DFT-PBEsol run on hexagonal Pt2SnSi2 (platinum tin silicide) (P6_3/mmc), As incorporated on the Sn sublattice, 1 out of 8 finished: substitution energy = 0.83 eV